DFT results

## amorphous SiBCN with 8 at.% H (Si₂₈B₂₄N₅₄C₈H₁₀ model), reaction Si-N + NH3 → Si-NH2 + H-N of one molecule with one Si-N bond, at one 1.84 Å bond picked for a low transition state and for a low product, with the attacked Si bonded to 4 N, and the leaving N to 3 Si at angles of 108° and 129° to the bond
PBE0-D3(BJ) on r2SCAN+rVV10 geometries results
remark: the glass is a bond-switching model; this glass's gap and easiest reactions may be those of defects
theoretical Γ-point band gap of the cell before the molecule is introduced: 4.30 eV
theoretical Γ-point electronic gap of the cell in the initial state (molecule in place, not yet reacted): 4.39 eV
theoretical electronic gap of the cell at k = 0 in the transition state (TS): 4.32 eV
theoretical Γ-point band gap of the product supercell: 4.41 eV

## hydrogenated amorphous silicon carbonitride (SiCN:H) with 39% H (modelled as Si36N22C28H54), reaction Si-N + HCl → Si-Cl + H-N of one molecule with one Si-N bond, at one 1.77 Å bond picked for a low transition state, with the attacked Si bonded to 1 H, 1 N and 2 C, and the leaving N to 1 H and 2 Si at angles of 114° and 121° to the bond
PBE0-D3(BJ) on r2SCAN+rVV10 geometries results
remark: the glass is a bond-switching model; the highest of 2 saddles; a higher saddle may lie on the way
theoretical electronic gap of the cell at k = 0 in the transition state (TS): 5.62 eV

## silicon oxycarbide (amorphous, 9 at% C, 0 at% H, model formula Si₄₂C₁₀O₆₄), reaction Si-O + HCl → Si-Cl + H-O of one molecule with one Si-O bond, at one 1.7 Å bond picked for a low transition state, with the attacked Si bonded to 3 O and 1 C, and the leaving O to 2 Si at an angle of 125° to the bond
r2SCAN+rVV10 results
remark: the glass is a bond-switching model
theoretical Γ-point band gap of the cell before the molecule is introduced: 5.45 eV
theoretical Γ-point electronic gap of the cell in the initial state (molecule in place, not yet reacted): 5.49 eV
theoretical electronic gap of the cell at k = 0 in the transition state (TS): 4.89 eV
theoretical Γ-point band gap of the product supercell: 5.69 eV

## amorphous Si₄₀C₄₄H₆₀ (SiC:H, [H] = 42 at.%), reaction Si-CH3 + NH3 → Si-NH2 + CH4 of one molecule with one Si-CH3 bond, at one 1.88 Å bond picked as typical, with the attacked Si bonded to 4 C, and the leaving C to 3 H and 1 Si at angles of 106°, 108° and 120° to the bond
r2SCAN+rVV10 results
remark: the glass is a bond-switching model
theoretical Γ-point band gap of the cell before the molecule is introduced: 3.07 eV
theoretical Γ-point electronic gap of the cell in the initial state (molecule in place, not yet reacted): 3.05 eV
theoretical electronic gap of the cell at k = 0 in the transition state (TS): 2.79 eV
theoretical Γ-point band gap of the product supercell: 3.07 eV